Calculated properties

r²SCAN+U predicts that NiGeO3 (R-3) has a bulk modulus B0 of 216 GPa.